formula & space group & theory & remark & energy of formation [eV per atom] & observed \\
\hline
tetragonal palladium(II) selenide & P42/m & DFT-PBEsol & - & -0.32 & - \\
orthorhombic Ba4AuMnO6 & Cmcm & PBE+U & - & -2.39 & - \\
tetragonal Ga2AlP2Sb & I-4m2 & DFT-PBE & - & -0.34 & - \\
cubic Lu2Mn2O7 & Fd-3m & r2SCAN+rVV10 & doubtful: it includes the strain energy of another functional's geometry & -3.02 & - \\
Al2PAs & R3m & PET-OMat-S+D3(BJ) (machine-learned potential) & - & -0.49 & - \\
FeB-type zirconium monosilicide & - & DFT-PBEsol & - & -1.03 & formation enthalpy -37 kcal/mol, or -0.802 eV/atom (FeB type, 298 K) \\
monoclinic CaZn5O6 & Cm & BLYP & - & -1.84 & - \\
cubic Li2MgIn & Fm-3m & PET-MAD-S 1.6 (machine-learned potential) & - & -0.27 & - \\
Cu5S4Se & R3m & DFT-PBE & - & -0.16 & - \\
monoclinic Rb2PNO6 & Pm & DFT-PBEsol & - & -1.56 & - \\
orthorhombic hafnium oxide & Pca21 & DFT-PBE & - & -3.59 & HfO2 (monoclinic, P21/c): formation enthalpy -1140 kJ/mol, or -3.93 eV/atom (298 K) \\
ScAlN2 & Cm & PET-OMat-S+D3(BJ) (machine-learned potential) & - & -1.68 & - \\
tetragonal CdCuO2 & P4/mmm & DFT (LDA) & - & -0.89 & - \\
Mo4FeSe8 & F-43m & MACE-MPA-0 (machine-learned potential) & - & -0.49 & - \\
trigonal Mo2Ru2CAs3 & P3m1 & PET-MAD-S 1.6 (machine-learned potential) & - & 0.11 & - \\
H2ZrWO6 & R-3 & DFT-PBEsol & - & -2.01 & - \\
hexagonal dinickel germanide & P63/mmc & TPSS & doubtful: it includes the strain energy of another functional's geometry & -0.34 & Ni2Ge (Pnma): formation enthalpy -111 kJ/mol \\
EuSrTi2O6 & I-42m & MACE-MPA-0 (machine-learned potential) & - & -3.30 & - \\
Mn2AlP2 & Cmmm & DFT-PBE & - & -0.03 & - \\
HfW & P4/mmm & DFT-PBE & doubtful: it includes the strain energy of another functional's geometry & 0.37 & - \\
triclinic CsAlSiO4 & P1 & DFT-PBEsol & - & -2.80 & - \\
SrPbTi2O6 & P4mm & MACE-MPA-0 (machine-learned potential) & - & -2.87 & - \\
H2TaNbO6 & R-3 & DFT-PBEsol & - & -2.03 & - \\
tetragonal lithium gallium telluride & P4/mmm & PET-MAD-S 1.6 (machine-learned potential) & - & -0.29 & - \\